crystal, case, functional, remark, result
Mn at a Si site of the [001] Σ5 (210) symmetric tilt grain boundary in C1 (CaF2-type) NiSi2, "substitutional at the most open Si site, one solute per 1.30 nm²", r²SCAN, not checked against measurements, segregation energy from a substitutional site in bulk NiSi2 (negative if bound) 0.37 eV
Ru substituting for Ni at the coincidence interface of Si-terminated NiSi2(111) with O-terminated α-quartz SiO2(0001), "one solute atom per 0.88 nm², matched at 7:4 surface cells, rotated by 19.1°, SiO2 strained by 2.4% and 2.4%", r²SCAN, "not checked against measurements; an idealized interface, with no sites tried inside the SiO2; the partner has distorted", segregation energy from a substitutional site in bulk NiSi2 (negative if bound) (most stable site) 0.09 eV